Calculated properties

Q: What does LAK on r2SCAN geometries give for a Zn atom (bonded to 4 O; 3.93 Å from the defect) at an O vacancy holding one H (charge +1; as H on metal; the missing O was bonded to 2 In, 1 Ga and 1 Zn; nearest metals Ga at 1.7 Å, In at 2.2 Å, In at 2.5 Å, Zn at 2.5 Å and Ga at 3.2 Å) in a-InGaZnO (In:Ga:Zn = 2:1:3) (remark: such values missed their lab check; a learned potential made the glass)?
A: The ⁶⁷Zn NMR quadrupolar coupling parameter C_Q is -20.5 MHz.

Q: What does RPBE ΔSCF on r2SCAN+rVV10 geometries give for a Cl atom (bonded to 4 Cu of the surface) of the adsorbed product of the step WCl5 → WCl4* + Cl* on adsorbate-free Cu (100) facet (coverage = 0.99/nm2) (remark: not checked against measurements; may be in another magnetic state; the product may have lower forms)?
A: The Cl 2p3/2 BE shift (after adding the work function of the surface without adsorbates, reference: Cl attached to H in HCl vapor) is -4.48 eV.

Task: estimate the r2SCAN+rVV10 result for the reaction In-O + H2 → In-H + H-O of one molecule with one In-O bond in amorphous phase of In₂O₃ (at one 2.05 Å bond picked for a low product, with the attacked In bonded to 5 O, and the leaving O to 3 In at angles of 100° and 141° to the bond, before the molecule comes) (remark: a learned potential made the glass).
Answer: q_Bader(attacked In) 1.89 e and net Bader charge on the departing O -1.27 e

Task: estimate the r2SCAN result for interstitial Ni at the As core of the vacancy-type Frank partial dislocation in GaAs in F4̄3m, cubic (Burgers vector b = 1/3⟨111⟩, dislocation line ∥ ⟨110⟩, stacking fault plane (111), most stable core found, defect spacing along the line 16.0 Å) (remark: not checked against measurements).
Answer: Fermi level above the bulk VBM at which the defect in the bulk changes between charge states +1 and 0 0.17 eV

Task: estimate the r2SCAN+rVV10 result for the reaction Si-H + H2 → Si-H + H2 of one molecule with one Si-H bond in silicon-rich hydrogenated amorphous silicon nitride (SiN:H) with 13% H (modelled as Si52N56H16) (at one 1.48 Å bond picked for a low product, with the attacked Si bonded to 2 H and 2 N, and the leaving H to 1 Si, in the product) (remark: the glass is a bond-switching model).
Answer: distance of the molecule's attacking hydrogen atom from the attacked silicon atom 1.48 Å

Q: What does r2SCAN+rVV10 on rescaled r2SCAN geometries give for N bound to a monovacancy in Ta in Im3̄m, cubic (relative to the vacancy-free host, N adjacent to 6 Ta, NH₃ as N source and H₂ as by-product) (remark: not checked against measurements)?
A: The heat of solution without zero-point correction is 0.78 eV and the E_sol incl. r2SCAN ZPE is 0.36 eV.

Q: What does PBEsol give for the band of the bend of OH bonded to three Al (the higher in wavenumber of 2 such; one mode per cell) at the reacting site after the step O-SiMe3* + AlMe3 → O-AlMe2* + SiMe4 (earlier: SiMe3(NMe2) binds at O-H and loses NMe2 as HNMe2) on hydroxyl-terminated α-Al₂O₃(0001) (15.3 μ-OH/nm²) (lateral cell size 1.4 nm²) (remark: not checked against measurements; the product may have lower forms; rough, from few k-points)?
A: The IR band intensity per simulation cell (sum over both field directions parallel to the surface) is 130 km/mol.

Q: What does r2SCAN give for H interstitial at the (112̄2) twin boundary in WC-type TaN (most stable interstitial site, solute coverage of 1 atom per 0.84 nm²) (remark: not checked against measurements)?
A: The solute segregation energy from a bulk interstitial position in TaN (negative for binding) is -1.52 eV.

Task: estimate the r2SCAN+rVV10 result for an unsupported 6-cation-layer (001) slab cleaved from ferroelectric o-Hf₀.₅Zr₀.₅O₂ (Pca21) (P along c, Hf/Zr alternating planes, 1×2, +P face capped with 2 OH⁻ and −P face with 2 H⁺, 2×Sm_Hf and 1×V_O per 53 Å² cell, dopants in the centre layers) (remark: not checked against measurements; the doped film is only metastable; includes a rearrangement of a face).
Answer: Sm dopant solution energy vs. bixbyite Sm₂O₃ taken in and monoclinic HfO₂ expelled -0.042 eV per Sm

Q: What does HSE06 give for the Mg–C complex (MgB–CN) in h-BN in P6₃/mmc, hexagonal (at the measured lattice, charge +1, spin 1/2, about Cs symmetry, nucleus: Mg with 3 N at 2.01 to 2.10 Å and 1 C at 2.10 Å, part of the defect, 2.01 Å from the atom with the most spin)?
A: The ²⁵Mg quadrupolar coupling constant CQ is -13.5 MHz, the ηQ is 0.15, the Voronoi spin population of the atom is 0.007 electrons, the s-orbital spin population in the atom's PAW sphere is -0.003 electrons, the local p-channel spin population (PAW-sphere projection) is 0.002 electrons and the d-projected spin magnetization within the atom's PAW sphere is 0.004 electrons.

Task: estimate the HSE06 ΔSCF result for a C atom (bonded to 3 Si at 1.88 to 1.90 Å and 1 P at 1.89 Å; bonded to the added P; 1.3 Å into the 4H-SiC from the interface at the Si face (0001) of 4H-SiC) at a C dangling bond (backed by three C, a C on a Si site of the top layer) with P in place of the C (charge 0; 0.6 Å into the 4H-SiC from the interface at the Si face (0001) of 4H-SiC) in a stack of SiO₂/4H-SiC stack with (0001) and (000-1) interfaces (model 4) (remark: atoms' shifts narrowly missed their lab check; one small model of the interface).
Answer: C 1s binding energy shift with respect to the average in the interior of defect-free 4H-SiC 0.35 eV

Task: estimate the DD-PBE0 on HSE06 geometries result for the La–La complex (LaHf–LaHf) in zircon-type HfSiO₄ (charge -1, spin 1/2, about C2h symmetry, nucleus: O with 1 Si at 1.61 Å and 2 La at 2.33 to 2.38 Å, with the most spin, mean of 2 alike) (remark: the sign means little, as η is near 1).
Answer: oxygen-17 quadrupole coupling constant (QCC) -4.64 MHz

Task: estimate the r2SCAN result for C on Ge's site next to N on Ge's site in diamond-cubic Ge in Fd-3m (net spin 1 μB at charge 0 and 0 μB at charge -1) (remark: such barriers missed their lab check, and real ones can be far lower).
Answer: classical e⁻ capture barrier (CCD curve crossing, q_initial = 0) 0.11 eV, Marcus electron-capture barrier, q = 0 0.08 eV and non-radiative hole-capture barrier by Marcus theory, starting from charge state -1 0.03 eV

Task: estimate the G0W0@ωB97X-D3(BJ)//ωB97X-D3(BJ) result for gaseous Hf(NMe2)3(OEt) (name: tris(dimethylamido)(ethoxo)hafnium) (remark: not checked against measurements).
Answer: ionisation energy of occupied level 7, counted from the highest, degenerate levels grouped 13.6 eV, ionisation energy of occupied level 8, counted from the highest, degenerate levels grouped 14.1 eV, ionisation energy of occupied level 9, counted from the highest, degenerate levels grouped 14.8 eV, ionisation energy of occupied level 10, counted from the highest, degenerate levels grouped 15.2 eV, ionisation energy of occupied level 11, counted from the highest, degenerate levels grouped 15.3 eV and ionisation energy of occupied level 12, counted from the highest, degenerate levels grouped 15.5 eV

Q: What does ωB97M-V//ωB97X-D3(BJ) give for the gas-phase dissociative ionization e⁻ + CuF(hfac) → Cu(hfac) + F⁺ + 2 e⁻ (hfac: hexafluoroacetylacetonato) (remark: not checked against measurements; the double hybrid and the other functionals disagree)?
A: The thermochemical threshold at 0 K is 21.07 eV.

Q: What does HSE06 give for the N–F complex (NO–FO) in HfZrO₄ in Pc, monoclinic (polar orthorhombic phase, Hf and Zr in alternate (001) planes, charge -1, spin 1/2, on the O site with 1 Hf and 2 Zr at a mean 2.11 Å and the O site with 2 Hf and 2 Zr at a mean 2.19 Å, about C1 symmetry, nucleus: O with 2 Zr at 2.01 to 2.20 Å and 1 Hf at 2.08 Å, 2.2 Å from the atom with the most spin)?
A: The ¹⁷O isotropic hyperfine coupling constant is -4.99 MHz, the ¹⁷O dipolar hyperfine coupling T (A∥ = a_iso + 2T) is -3.78 MHz, the oxygen-17 quadrupole coupling constant (QCC) is 1.86 MHz, the ηQ is 0.44, the Voronoi spin population of the atom is 0.057 electrons and the s-orbital spin population in the atom's PAW sphere is 0.001 electrons.

Task: estimate the rev-vdW-DF2 result for the reaction Ti(N(CH3)2)3(Cp)* → Ti(cyclo[CCHCHCHCH])(N(CH3)2)3* + H* on Si-terminated C54-TiSi2(111) precovered with 8.8 Cl per nm² (1.82 nm² cell) (remark: this method missed its lab check on clean surfaces' barriers; the surface itself rearranges; counts from the reactant's rearranged layer; the top may be too high, as its layer is in a higher form than the reactant's; may include a further rebuilding of the surface).
Answer: TS energy vs. gas-phase reactant 2.20 eV

Q: What does r2SCAN ΔSCF on r2SCAN+rVV10 geometries give for a C atom (in C8H19HfO3; bonded to O and 3 C; one of 2 alike) of the adsorbed product of the step O-Hf(OtBu)3* + H2O → O-Hf(OH)(OtBu)2* + tBuOH (earlier: Hf(OtBu)4 binds at O-H and loses OtBu as tBuOH) on hydroxylated m-HfO₂(1̄11) slab with 2.3 singly coordinated and 2.3 bridge-bonded OH groups per nm² of surface (coverage = 0.76/nm2) (remark: not checked against measurements; the product may have lower forms)?
A: The core-level C 1s binding-energy shift (relative to C bonded to O and 3 C in gaseous Hf(OtBu)4) is 0.18 eV, the initial-state part of the C 1s shift (relative to C bonded to O and 3 C in gaseous Hf(OtBu)4) is 0.88 eV and the final-state (screening) part of the C 1s shift (relative to C bonded to O and 3 C in gaseous Hf(OtBu)4) is -0.70 eV.

Q: What does r2SCAN give for an O atom (bonded to 1 Ga and 2 Zn; 3.11 Å from the defect) at an O vacancy with one H 4.0 Å away (charge -1; as H on metal; the missing O was bonded to 2 Ga and 2 Zn; the metals nearest to the vacant site are Ga at 1.3 Å, Zn at 1.8 Å, Zn at 2.1 Å, Zn at 3.2 Å and Zn at 3.4 Å) in Ga-Zn-O in the amorphous phase (Ga:Zn at. ratio 1:1) (remark: such values missed their lab check; a learned potential made the glass; metals trap two of the electrons)?
A: The ¹⁷O C_Q is 4.64 MHz and the asymmetry parameter η of the electric field gradient tensor is 0.84.

Q: What does r2SCAN-D4/SMD//B3LYP-D4 give for Ge–Ge bond scission by NH₂O⁻ in water for the germanium model cluster Ge(GeH₃)₂(OH)–GeH₃ (explicit solvation by 3 further H2O, 1 mol dm⁻³ etchant, associative mechanism as an alternative to the lowest route found) (remark: this method missed its lab check; ωB97M-V's barriers for Ge and SiGe are far above those from measured etch rates)?
A: The Gibbs energy of activation at 25 °C taken as the largest increase from the reactants or any preceding minimum is 73.2 kJ/mol.

Q: What does LAK on r2SCAN geometries give for an O atom (bonded to 3 In and 1 Zn; 3.37 Å from the defect) at an O vacancy holding one H (charge +1; as H on metal; the missing O was bonded to 4 In; nearest metals In at 2.0 Å, In at 2.5 Å, In at 2.6 Å, In at 3.4 Å and In at 4.2 Å) in a-InGaZnO (In:Ga:Zn = 10:1:1) (remark: such values missed their lab check; a learned potential made the glass)?
A: The ¹⁷O C_Q is 4.59 MHz.

Q: What does binary-encounter-Bethe (BEB) theory on G0W0 levels//ωB97X-D3(BJ) give for gaseous SnCl3(OiPr) (name: trichloro(isopropoxo)tin) (remark: this method missed its lab check)?
A: The maximum total ionisation cross section by electron impact is 23.3 Å².

Task: estimate the DD-PBE0 on HSE06 geometries result for Cr at a substitutional site (CrC) in cubic diamond (C) (charge 0, spin 1, about Td symmetry, nucleus: C with 4 C at 1.54 to 1.56 Å, 2.96 Å from the atom with the most spin, mean of 12 alike).
Answer: isotropic ¹³C hyperfine coupling constant -0.71 MHz, axial component b of the carbon-13 hyperfine tensor (A∥ = a + 2b) 0.80 MHz and Voronoi spin population of the atom -0.001 electrons

Q: What does HSE06 + one-dimensional multiphonon theory give for F at the O position (FO) in A-type La₂O₃ (6-coordinate O site, mean O–La bond length 2.73 Å, spin-only moments 1 μB (charge 0) and 0 μB (charge -1), charge -1 in a higher-lying local minimum) (remark: such values missed their lab check badly, and real capture can be far faster)?
A: The direct multiphonon electron capture cross-section at 300 K, charge state 0 is 2.5e-15 cm², the direct multiphonon electron capture cross-section at 150 K, charge state 0 is 1.5e-15 cm², the direct multiphonon electron capture cross-section at 450 K, charge state 0 is 3.3e-15 cm², the Cn (300 K, direct multiphonon capture, defect charge q = 0 before capture) is 2.8e-08 cm³/s and the thermal activation energy of σn near 300 K, electron capture at q = 0 is 0.02 eV.

Task: estimate the HISS result for the H–Ge complex (Hᵢ–Ge_Si) in 4H-SiC (at the k site of Si, total magnetic moment 1 μ_B for q = 0 and 0 μ_B for q = -1) (remark: one charge is never the lowest (negative U); the pair isn't bound at some charges; such values missed their lab check).
Answer: vertical emission energy for radiative electron capture at charge state 0 1.37 eV, optical ionization energy (vertical) for electron detrapping from charge -1 2.94 eV, Eem for hole capture at q = -1 (vertical, if radiative) 0.74 eV and E_abs for hole photoemission to the valence band from q = 0 (vertical) 2.32 eV

Task: estimate the rev-vdW-DF2 result for CHCCCO_ads on iridium (100).
Answer: minimum bond length from adsorbed-species carbon to surface iridium 2.08 Å, C–H bond length in the adsorbate 1.10 Å, largest C-C bond length inside the adsorbate 1.49 Å and C–O bond length in the adsorbate 1.21 Å

Task: estimate the PBE0-D3(BJ)//ωB97X-D3(BJ) result for an intermediate of the gas-phase ligand exchange Ru(Me-amd)2(CO)2 + BCl3 → Ru(Me-amd)Cl(CO)2 + BCl2N(C(CH3)(NCH3))(CH3) (singlet, with both the old and the new bonds; Me-amd: N,N'-dimethylacetamidinate) (remark: not checked against measurements).
Answer: enthalpy at 298 K with respect to the infinitely separated reactants -126.7 kJ/mol

Q: What does LAK on r2SCAN geometries give for an In atom (bonded to 5 O; 2.83 Å from the defect) at interstitial H (charge -1; as a hydroxyl; nearest metals In at 2.6 Å, In at 2.6 Å, In at 2.8 Å, In at 2.9 Å and In at 3.3 Å) in In-Ga-O in the amorphous phase (In:Ga at. ratio 2:1) (remark: such values missed their lab check, which had only other elements; a learned potential made the glass; metals trap two of the electrons, and in HSE06 such forms are almost never as stable as charge +1)?
A: The C_Q (e²qQ/h) of ¹¹⁵In is 152 MHz.

Task: estimate the r2SCAN+rVV10 result for the reaction Si-O + HBr → Si-Br + H-O of one molecule with one Si-O bond in organosilicate glass (SiCOH) with CH3/Si = 1/3 (Si₃₀C₁₀O₅₅H₃₀ model) (lowest value found among bonds of this type) (remark: barely checked against measurements; the glass is a bond-switching model; probably about 0.2 eV too low, to judge by coupled cluster on molecules; the attacked bond doesn't fully break).
Answer: TS energy (relative to the isolated molecule and bare glass) 0.66 eV

Task: estimate the LDA result for tetragonal Hf₀.₅Zr₀.₅O₂ in P42/nmc with Mg at 3.12% of the cation sites, compensating O vacancies at 1.56% and non-compensating O vacancies at 1.56% of the O sites (zero stress, one Zr₁₆Hf₁₅MgO₆₂ special quasirandom structure (SQS)) (remark: the same calculation in r2SCAN+rVV10 missed its lab check).
Answer: relative energy with respect to the ferroelectric Pca2_1 phase 20.3 meV per formula unit

Task: estimate the BEEF-vdW on rev-vdW-DF2 geometries result for an ordered monolayer of the amine C6H7N (R-NH2 → RNH2*, R = phenyl) on bare AlN(101̄0) surface (4.32 molecules/nm², 2 per cell) (remark: this kind of calculation missed its lab check; such changes were mostly too negative; protons moved, so the layer isn't quite the equation's product).
Answer: change in work function after coating, taken as the vacuum-level step with band bending neglected -0.32 eV

Q: What does r2SCAN+rVV10 with HSE06 band edges give for Cd at the Pb position (CdPb) in clausthalite (PbSe) (under the most favourable growth conditions for the dopant, Δμ_Cd = -0.12 eV and Δμ_Pb = 0 eV relative to the elemental phases) (remark: not checked against measurements)?
A: The defect formation energy at the valence band maximum (q = 0) is 0.30 eV and the defect formation energy at mid-gap is 0.30 eV.